- BaWF8 in P-62m: r2SCAN volumetric mass density 5.00 g/cm³, energy above the convex hull of competing phases 198 meV atom⁻¹, cohesive energy (E$_{coh}$) 4.78 eV atom⁻¹, electronic DOS g(E$_{F}$) 0.53 per eV per atom
- TiO$_{2}$(CO$_{2}$) in P-1: r2SCAN+rVV10 volumetric mass density 2.58 g/cm³, energy above the convex hull of competing phases 35 meV atom⁻¹, cohesive energy (E$_{coh}$) 6.35 eV atom⁻¹
- Mg$_{3}$CoU$_{2}$Ru$_{3}$SbO$_{20}$ in Cmm2: r2SCAN volumetric mass density 6.69 g/cm³, cohesive energy (E$_{coh}$) 5.44 eV atom⁻¹
- Nb$_{5}$Si$_{2}$ in P4$_{2}$/nmc: r2SCAN volumetric mass density 7.33 g/cm³, energy above the convex hull of competing phases 161 meV atom⁻¹, cohesive energy (E$_{coh}$) 6.33 eV atom⁻¹, electronic DOS g(E$_{F}$) 0.69 per eV per atom
- PdIn$_{2}$SiSe$_{6}$ in P-1: r2SCAN+rVV10 volumetric mass density 5.17 g/cm³, energy above the convex hull of competing phases 23 meV atom⁻¹, cohesive energy (E$_{coh}$) 3.62 eV atom⁻¹
- YSn$_{2}$S$_{3}$Cl in R3m: r2SCAN+rVV10 volumetric mass density 4.08 g/cm³, cohesive energy (E$_{coh}$) 4.33 eV atom⁻¹
- In$_{2}$HfGeTe$_{6}$ in P3: r2SCAN+rVV10 volumetric mass density 6.39 g/cm³, energy above the convex hull of competing phases 22 meV atom⁻¹, cohesive energy (E$_{coh}$) 3.61 eV atom⁻¹
- Pt$_{3}$Al$_{2}$Se$_{6}$ in Pnnm, treated as non-magnetic: r2SCAN+rVV10 volumetric mass density 7.62 g/cm³, cohesive energy (E$_{coh}$) 4.51 eV atom⁻¹
- Ni2Sc2O5 in P-3m1: r2SCAN+U volumetric mass density 4.70 g/cm³, energy above the convex hull of competing phases 154 meV atom⁻¹
- AlRuO$_{4}$ in P2$_{1}$/c: r2SCAN volumetric mass density 5.43 g/cm³, energy above the convex hull of competing phases 7 meV atom⁻¹, cohesive energy (E$_{coh}$) 5.53 eV atom⁻¹
- SrZnTe2 in P-421m: r2SCAN volumetric mass density 5.11 g/cm³, energy above the convex hull of competing phases 51 meV atom⁻¹, cohesive energy (E$_{coh}$) 3.21 eV atom⁻¹
- LaNbF7 in P21/c: r2SCAN+rVV10 volumetric mass density 5.46 g/cm³, energy above the convex hull of competing phases 1 meV atom⁻¹, cohesive energy (E$_{coh}$) 5.75 eV atom⁻¹
- CuZr$_{2}$MoN$_{4}$ in P1: r2SCAN volumetric mass density 6.69 g/cm³, energy above the convex hull of competing phases 87 meV atom⁻¹, cohesive energy (E$_{coh}$) 6.14 eV atom⁻¹, electronic DOS g(E$_{F}$) 0.11 per eV per atom
- Ti$_{2}$V$_{2}$O$_{7}$ in C2/m: r2SCAN+U volumetric mass density 3.86 g/cm³, energy above the convex hull of competing phases 89 meV atom⁻¹
- Ba$_{2}$Sr$_{2}$BiSbTe in P2$_{1}$2$_{1}$2$_{1}$: r2SCAN+rVV10 volumetric mass density 5.57 g/cm³, energy above the convex hull of competing phases 10 meV atom⁻¹, cohesive energy (E$_{coh}$) 3.80 eV atom⁻¹
- Li$_{4}$MnO$_{3}$ in P6$_{3}$/mmc: r2SCAN+U volumetric mass density 2.86 g/cm³, energy above the convex hull of competing phases 51 meV atom⁻¹
- WSiC$_{2}$ in P6$_{3}$/mmc: r2SCAN volumetric mass density 10.64 g/cm³, energy above the convex hull of competing phases 483 meV atom⁻¹, cohesive energy (E$_{coh}$) 6.72 eV atom⁻¹, electronic DOS g(E$_{F}$) 0.04 per eV per atom
- GaRuNbO$_{6}$ in P-1: r2SCAN volumetric mass density 6.16 g/cm³, energy above the convex hull of competing phases 35 meV atom⁻¹, cohesive energy (E$_{coh}$) 5.70 eV atom⁻¹
- Al$_{4}$Si$_{3}$ in Pmma: r2SCAN volumetric mass density 2.53 g/cm³, energy above the convex hull of competing phases 133 meV atom⁻¹, cohesive energy (E$_{coh}$) 3.92 eV atom⁻¹, electronic DOS g(E$_{F}$) 0.32 per eV per atom
- CoIr2S5 in C2/c: r2SCAN+rVV10 volumetric mass density 7.95 g/cm³, energy above the convex hull of competing phases 106 meV atom⁻¹, cohesive energy (E$_{coh}$) 4.88 eV atom⁻¹, electronic DOS g(E$_{F}$) 0.17 per eV per atom
- ZnTa$_{2}$O$_{5}$ in Cmcm: r2SCAN volumetric mass density 8.37 g/cm³, energy above the convex hull of competing phases 290 meV atom⁻¹, cohesive energy (E$_{coh}$) 6.36 eV atom⁻¹
- La$_{2}$MnCd$_{2}$P$_{4}$ in P6$_{3}$/mmc: r2SCAN volumetric mass density 5.14 g/cm³, energy above the convex hull of competing phases 39 meV atom⁻¹, cohesive energy (E$_{coh}$) 3.93 eV atom⁻¹
- HfRhAg3O5 in P31m: r2SCAN volumetric mass density 8.11 g/cm³, energy above the convex hull of competing phases 47 meV atom⁻¹, cohesive energy (E$_{coh}$) 4.89 eV atom⁻¹
- HfO(C$_{2}$O$_{4}$) in C2/c: r2SCAN+rVV10 volumetric mass density 4.79 g/cm³, energy above the convex hull of competing phases 102 meV atom⁻¹, cohesive energy (E$_{coh}$) 6.67 eV atom⁻¹